| formula | space group | theory | result |
|---|---|---|---|
| LaPd2Cu3 | Cmmm | r2SCAN meta-GGA | ρ × λ (worst axis) 27.4 ×10⁻¹⁶ Ω m² |
| La2Zn2Ge3 | Cmcm | r2SCAN meta-GGA | ρ × λ (worst axis) 30.2 ×10⁻¹⁶ Ω m² |
| Zr$_6$AgIn$_5$ | No. 65 | r2SCAN meta-GGA | ρ × λ (worst axis) 29.0 ×10⁻¹⁶ Ω m² |
| SrRh$_2$Al$_2$ | No. 129 | r2SCAN meta-GGA | ρ × λ (worst axis) 47.6 ×10⁻¹⁶ Ω m² |
| Y$_2$PdIn$_3$ | No. 25 | r2SCAN meta-GGA | ρ × λ (worst axis) 28.7 ×10⁻¹⁶ Ω m²; degree of transport spin polarisation -3 % |
| TaVIrPt | No. 47 | r2SCAN meta-GGA | ρ × λ (worst axis) 13.6 ×10⁻¹⁶ Ω m² |
| YCuGa$_3$ | No. 119 | r2SCAN meta-GGA | ρ × λ (worst axis) 30.5 ×10⁻¹⁶ Ω m² |
| ordered MnAs$_{0.75}$P$_{0.25}$ | No. 25 | r2SCAN meta-GGA | ρ × λ (worst axis) 14.6 ×10⁻¹⁶ Ω m²; degree of transport spin polarisation 47 % |
| LaCu2Sb2O4S2 | I4/mmm | r2SCAN+rVV10 | ρ × λ (worst axis) 382 ×10⁻¹⁶ Ω m² |
| Ca$_3$Zn$_{11}$ | No. 71 | r2SCAN meta-GGA | ρ × λ (worst axis) 19.1 ×10⁻¹⁶ Ω m² |
| La3AgZn2 | P4/mmm | r2SCAN meta-GGA | ρ × λ (worst axis) 20.4 ×10⁻¹⁶ Ω m²; degree of transport spin polarisation -10 % |
| Hf$_4$PTe$_5$ | No. 12 | r2SCAN+rVV10 | ρ × λ (worst axis) 174 ×10⁻¹⁶ Ω m² |
| La$_2$Pt$_{15}$Ag$_2$ | No. 166 | r2SCAN meta-GGA | ρ × λ (worst axis) 17.6 ×10⁻¹⁶ Ω m² |
| Ti$_6$IrCu | No. 139 | r2SCAN meta-GGA | ρ × λ (worst axis) 17.2 ×10⁻¹⁶ Ω m² |
| CoNi$_3$Cu | No. 160 | r2SCAN meta-GGA | ρ × λ (worst axis) 10.6 ×10⁻¹⁶ Ω m²; degree of transport spin polarisation 41 % |
| Sc$_4$Mg$_3$Bi | No. 12 | r2SCAN meta-GGA | ρ × λ (worst axis) 29.6 ×10⁻¹⁶ Ω m² |
| HfSiSe | No. 129 | r2SCAN meta-GGA | ρ × λ (worst axis) 160 ×10⁻¹⁶ Ω m² |
| Mg$_5$Rh$_6$Al | No. 71 | r2SCAN meta-GGA | ρ × λ (worst axis) 9.67 ×10⁻¹⁶ Ω m² |
| Y$_3$MnGa$_3$Ge$_2$ | No. 189 | r2SCAN meta-GGA | ρ × λ (worst axis) 38.1 ×10⁻¹⁶ Ω m² |
| Pt$_5$Au$_3$ | No. 65 | r2SCAN meta-GGA | ρ × λ (worst axis) 8.73 ×10⁻¹⁶ Ω m² |
| Y$_2$Ir$_3$Ge$_5$ | No. 36 | r2SCAN meta-GGA | ρ × λ (worst axis) 60.5 ×10⁻¹⁶ Ω m² |
| FeAu2 | I4/mmm | r2SCAN meta-GGA | ρ × λ (worst axis) 21.0 ×10⁻¹⁶ Ω m² |
| ScCuIn | No. 187 | r2SCAN meta-GGA | ρ × λ (worst axis) 17.3 ×10⁻¹⁶ Ω m² |
| LaNb$_2$Os$_2$ | No. 139 | r2SCAN meta-GGA | ρ × λ (worst axis) 17.1 ×10⁻¹⁶ Ω m² |